Calculated properties

When SrOCl [C2/m] is calculated with r2SCAN+D3(BJ) (remark: doubtful: it relaxed to a cell whose proportions differ from the given one's by over 8%), the hole effective mass m$_{h}$* harmonically averaged over directions is 5.439 m_e.

We ran revM06 on rhombohedral MgZnTe$_{2}$ [#160] and found that its computed minimum direct energy gap is 3.839 eV.